First-principles data

Ta3NbC (tantalum niobium carbide) in C2/m, no. 12 by PET-OMat-S (machine-learned potential) => shear modulus (Hill average) 88.71 GPa, Young's modulus (Hill average) 232.4 GPa, Poisson's ratio (Hill average) 0.310, longitudinal speed of sound in a polycrystal 4.868 km/s, transverse speed of sound in a polycrystal 2.555 km/s, elastic Debye temperature 338.8 K
Hf-Sc-Zn-Al compound HfSc3Zn2Al6 in R3m, no. 160 by PET-OMAD-S (machine-learned potential) => shear modulus (Hill average) 66.61 GPa, Young's modulus (Hill average) 161.0 GPa, highest zone-centre vibration of the computed cell 451.9 cm⁻¹, energy of mixing from Sc2ZnAl3 and Hf2ZnAl3 in the R-3m structure 8.294 meV/atom, Poisson's ratio (Hill average) 0.209, longitudinal speed of sound in a polycrystal 6.074 km/s
Ga2AlAsTeS2 in Cm by PBEsol => shear modulus (Hill average) 24.16 GPa, Young's modulus (Hill average) 61.26 GPa, highest zone-centre vibration of the computed cell 376.4 cm⁻¹, energy of mixing from Ga2AlAsTe3 and Ga2AlAsS3 in the Cm structure 34.60 meV/atom, Poisson's ratio (Hill average) 0.268, longitudinal speed of sound in a polycrystal 4.202 km/s
Co-Ni-Cu compound CoNi4Cu in P4/mmm, no. 123 by SevenNet-l3i5 (machine-learned potential) => shear modulus (Hill average) 82.56 GPa, Young's modulus (Hill average) 218.4 GPa, elastic constant C11 350.1 GPa, elastic constant C12 99.65 GPa, elastic constant C13 171.1 GPa, elastic constant C33 262.7 GPa
CoNiAgSb4 (cobalt nickel silver antimonide) in C2/m, no. 12 by MACE-MPA-0 (machine-learned potential) => shear modulus (Hill average) 25.35 GPa, Young's modulus (Hill average) 68.63 GPa, highest zone-centre vibration of the computed cell 176.6 cm⁻¹, Poisson's ratio (Hill average) 0.354, longitudinal speed of sound in a polycrystal 3.739 km/s, transverse speed of sound in a polycrystal 1.779 km/s
Zn3STe2 in Cc, no. 9 by Stillinger-Weber (force field) => shear modulus (Hill average) 31.97 GPa, Young's modulus (Hill average) 85.14 GPa, highest zone-centre vibration of the computed cell 426.4 cm⁻¹, Poisson's ratio (Hill average) 0.332, longitudinal speed of sound in a polycrystal 4.912 km/s, transverse speed of sound in a polycrystal 2.465 km/s
Zr-V-Ir compound Zr2V3Ir in R-3m, no. 166 by PET-MAD-S 1.6 (machine-learned potential) => shear modulus (Hill average) 55.19 GPa, Young's modulus (Hill average) 145.8 GPa, elastic constant C11 189.8 GPa, elastic constant C12 102.4 GPa, elastic constant C13 100.9 GPa, elastic constant C33 242.6 GPa
Ni-Al-Ag-Cu compound Ni3AlAg2Cu9 in Cm, no. 8 by EAM (force field) => shear modulus (Hill average) 26.97 GPa, Young's modulus (Hill average) 74.85 GPa, highest zone-centre vibration of the computed cell 318.5 cm⁻¹, energy of mixing from NiAgCu3 and NiAlCu3 in the R3m structure 0.993 meV/atom, Poisson's ratio (Hill average) 0.388, longitudinal speed of sound in a polycrystal 4.167 km/s